- gaseous GaC2H8N in the saturated vapor over solid Ga3(NMe2)3H6, molecular solid, P21/c, 4 f.u. per primitive cell: rev-vdW-DF2 (remark: this method missed its lab check on differences between like compounds; melting and decomposition are ignored; this method overstates metal-organics' vapor pressures, on average over tenfold; this functional's sublimation energies depend on the pseudopotentials) vapour-phase mole fraction at the temperature where the vapour pressure reaches 1 Torr 8.5e-05
- clean Cu(111) surface, band of the symmetric Hf-Cl stretch of Cl bonded to Hf (one mode per cell) at the reacting site after the step HfCl4 → HfCl3* + Cl*, supercell cross-section 0.9 nm²: PBEsol (remark: such values missed their lab check in r2SCAN+rVV10; the product may have lower forms) harmonic vibrational wavenumber ν̃ 359 cm-1
- wurtzite AlN with In on 8.33% of the cation sites, (0001) film at +1% biaxial strain, one quasi-random Al44In4N48 cell: LDA (remark: not checked against measurements) unit-cell dimension a 3.152 Å, c 4.977 Å
- Ruddlesden–Popper (RP) compound Ba3Zr2O7, space group I4/mmm, zero stress: r2SCAN+rVV10 (remark: not checked against measurements; functionals give different space groups) O character of the VBM 0.99, Zr character of the CBM 0.89, Ba character of the CBM 0.07
- amorphous InGaZnO_x (In/Ga/Zn molar ratio 1/3/2), O atom (bonded to 1 In and 2 Ga at 1.82 to 2.15 Å), undefected host, quenched structure no. 5: r²SCAN (remark: such values missed their lab check; a learned potential made the glass) electric quadrupole coupling constant C_Q of the O-17 nucleus 5.54 MHz, quadrupole asymmetry parameter η 0.39
- one Ti atom on a free-standing trigonal-prismatic (1H) TaS2 monolayer lacking one S atom in the upper face and the S atom directly beneath it, where the adatom comes to rest: rev-vdW-DF2 (remark: the same calculation in r2SCAN+rVV10 missed its lab check) perpendicular distance from the mid-plane of the sheet 2.08 Å
- reaction AlH(Cp)* → AlH* + (Cp)* on Al/Sc-terminated Al3Sc(111): harmonic transition-state theory on optB88-vdW//rev-vdW-DF2 (remark: the same calculation in rev-vdW-DF2 missed its lab check on barriers) decadic logarithm of the forward rate coefficient in s⁻¹ at 200 °C 7.3, decadic logarithm of the forward rate coefficient in s⁻¹ at 300 °C 8.3, decadic logarithm of the forward rate coefficient in s⁻¹ at 400 °C 9.0, log10 of the reverse rate coefficient in s⁻¹ per surface site at 300 °C, for unit coverages of the reacting species 4.3
- amorphous In-Zn oxide (In:Zn = 1:5), nearest metal to an H on metal at interstitial H (charge -1): r2SCAN ΔSCF (remark: not checked against measurements; a learned potential made the glass; without the cell's charged background, about 0.2 eV higher per unit of positive charge; most sites probably have a lower form) Zn 2p core-level shift (CLS) averaged over 8 Zn sites and referenced to the mean Zn binding energy in the defect-free film 0.16 eV, Zn 2p binding energy minus its mean value in the defect-free film (minimum over 8 Zn sites) -0.36 eV, Zn 2p BE shift vs. the defect-free film's Zn mean (highest of 8 sites occupied by Zn) 0.67 eV
- Ni at the Ru(0001)/β-Si3N4(0001) coincidence interface, 1 solute per 1.58 nm², 25:3 surface unit cell match, twist angle 30°, Si3N4 strain 2.6% and 2.6%: PBEsol (remark: not checked against measurements; an idealized interface, with no sites tried inside the Si3N4) segregation energy at the most stable site, relative to a substitutional site in bulk Ru (negative = favorable segregation) -0.98 eV
- the gas-phase reaction Sb(SiMe3)3 + HF → Sb(SiMe3)2F + SiHMe3: transition-state theory on r2SCAN-D4//PBE0-D3(BJ) (remark: not checked against measurements; the barrier from the reactants' complex may be much higher) log10 of the pseudo-first-order rate coefficient (s⁻¹) at 200 °C under 100 Pa of the co-reactant -15.2, log10 of the pseudo-first-order rate coefficient (s⁻¹) at 300 °C under 100 Pa of the co-reactant -11.9, log10 of the pseudo-first-order rate coefficient (s⁻¹) at 400 °C under 100 Pa of the co-reactant -9.6
- InGaZnO4 in a low-density amorphous state at 5.53 g/cm³, Ga atom (bonded to 4 O; 3.67 Å from the defect) at interstitial H (charge +1; as a hydroxyl; nearest metals Zn at 2.4 Å, In at 2.6 Å, In at 2.7 Å, Ga at 2.9 Å and In at 3.4 Å): r²SCAN (remark: not checked against measurements; a learned potential made the glass; includes a lasting rearrangement of the glass; without the cell's charged background, about 0.2 eV higher per unit of positive charge; with the core hole its sign may differ) initial-state contribution to the Ga 1s binding energy shift from the average over Ga atoms in the defect-free film 0.22 eV, Ga 1s BE shift (initial state only, same atom, defective minus pristine) 0.01 eV
- amorphous Si3N4 with 4.3 NH2 and 4.3 NH per nm², reaction N-H* + Mo(MeCp)(CO)2(NO) → N-Mo(CO)2(NO)* + MeCpH (Mo(MeCp)(CO)2(NO) = dicarbonyl(methylcyclopentadienyl)(nitrosyl)molybdenum) at a full inhibitor layer of acetic acid (bound by AcOH + NH2* → C2H3O2* + NH3; 4.3 per nm²), less one molecule per cell,, 1.16 nm² cell, gas at 10 Pa: transition-state theory on optB88-vdW//r2SCAN+rVV10 (remark: not checked against measurements; its edge-sharing tetrahedra may be unusually reactive; one patch of a glass that a learned potential made; the slab has a lower form; with estimated vibrations) log10 of the net turnover frequency in s⁻¹ at 150 °C, neglecting competing reactions -16.8, log10 of the net turnover frequency in s⁻¹ at 250 °C, neglecting competing reactions -14.1, log10 of the net turnover frequency in s⁻¹ at 350 °C, neglecting competing reactions -12.2
- gas-phase dissociative ionization e⁻ + SiCl2(OMe) → SiCl(OMe)⁺ + Cl + 2 e⁻: ωB97M-V//ωB97X-D3(BJ) (remark: not checked against measurements) 0 K thermochemical limit for the reaction 11.72 eV
- isolated neutral Na–Se atom pair, ΔE = E_pair − ΣE_atom, lowest electronic state identified: scalar-relativistic ωB97M-V (remark: not checked against measurements) two-body interaction energy at 0.2 Å separation 7181.5 eV, two-body interaction energy at 0.25 Å separation 4544.9 eV, two-body interaction energy at 0.3 Å separation 2979.9 eV, two-body interaction energy at 0.35 Å separation 2022.5 eV, two-body interaction energy at 0.4 Å separation 1417.2 eV, two-body interaction energy at 0.45 Å separation 1024.9 eV
- rupture of the Si–N bond of SiF3-N(SiH3)2 (a molecular model of silicon nitride) by the HF2⁻ anion together with the NH4⁺ cation in water, associative route in 1 M pre-associated etchant with 3 extra explicit solvent waters: PBE0-D3(BJ)/SMD//B3LYP-D4 (remark: this method missed its lab check; rough, as its top isn't a saddle; ωB97M-V's Si-N barriers are far below those from measured etch rates) activation free energy at 25 °C (largest rise from the reactants or any earlier minimum) 36.5 kJ/mol, decadic logarithm of the Eyring–Polanyi rate per bond in s⁻¹ at 25 °C with the pre-formed etchant complex at 1 mol dm⁻³ 6.4
- Σ85 (920)[001] symmetric tilt grain boundary in fcc Rh: r²SCAN minimum Rh-Rh distance 2.29 Å